First-principles data

Ni_6 cluster supported on a MoSe2 monolayer, lowest-energy structure found, unreacted with the surface by HSE06+D3(BJ)//r²SCAN+rVV10 (remark: the same calculation in r2SCAN+rVV10 missed its lab check; rests on an intact structure that is metastable against reacting with the surface) → energy cost of dividing into two surface-bound clusters with 4 and 2 atoms 1.45 eV
6-atom Sb cluster on the W(110) surface, lowest-energy structure found, unreacted with the surface by r²SCAN+rVV10 (remark: this method missed its lab check; a larger cell may hold a lower, longer shape) → energy cost of dividing into two surface-bound clusters with 4 and 2 atoms -0.04 eV
6-atom Pd cluster on CH3-terminated Si(111), with one CH3 per top-layer Si atom, lowest-energy structure found, unreacted with the surface by DFT (PBEsol) (remark: the same calculation in r2SCAN+rVV10 missed its lab check; may include a change of the surface itself; an atom lies within the surface; a much lower form may have been missed; rests on an intact structure that is metastable against reacting with the surface) → energy cost of dividing into two surface-bound clusters with 4 and 2 atoms 2.65 eV
6-atom Cu cluster on Ru(0001), with a full layer of H in fcc hollows, lowest-energy structure found, unreacted with the surface by RPBE (remark: the same calculation in r2SCAN+rVV10 missed its lab check; rests on an intact structure that is metastable against reacting with the surface) → energy cost of dividing into two surface-bound clusters with 4 and 2 atoms 0.68 eV